Cd2 S2 Te1 Zn1 [Imm2, no. 44] by r2SCAN+D4+SOC (remark: doubtful: it includes the strain energy of another functional's geometry) → energy of formation -0.7 eV/atom
Hf2Si [I4/mcm] by HSE (remark: doubtful: it includes the strain energy of another functional's geometry) → energy of formation -0.8 eV/atom; vs measured: formation enthalpy -190 kJ/mol, or -0.65 eV/atom (298 K)
ordered GaP0.2As0.6Sb0.2 [Cm, no. 8] by r2SCAN+SOC (remark: doubtful: it includes the strain energy of another functional's geometry) → energy of formation -0.4 eV/atom
Li3AgO4 [Pmmm] by HSE (remark: doubtful: it includes the strain energy of another functional's geometry) → energy of formation -0.8 eV/atom
ordered Mg0.5Cd0.25Zn0.25Se [I-42m, no. 121] by TM (remark: doubtful: it includes the strain energy of another functional's geometry) → energy of formation -0.9 eV/atom
ordered Sc0.375In0.25Al0.375N [R3m, no. 160] by vdW-DF (remark: doubtful: it includes the strain energy of another functional's geometry) → energy of formation -1.2 eV/atom
Au2 In1 Mg3 [P4/mmm, no. 123] by DFT-LDA (remark: doubtful: it includes the strain energy of another functional's geometry) → energy of formation -0.5 eV/atom
C2 N2 S4 Sc5 Y3 [Cm, no. 8] by DFT-LDA (remark: doubtful: it includes the strain energy of another functional's geometry) → energy of formation -1.9 eV/atom